adsorbate-free W(110), surface W atom (bonded to 10 W, and to Cl of the adsorbate; level with the adsorbate-free surface's top heavy atom; one of 6 alike) beside the adsorbed product of the step TiCl3* → TiCl2* + Cl* (earlier: TiCl4 dissociates at its bond to Cl), surface coverage 0.88 nm⁻² by r2SCAN+rVV10 (remark: the product may have lower forms) → lower end of the W–W bond-length range 2.68 Å, longest W–W bond 3.18 Å, r(W_surf–Cl_ads) 2.59 Å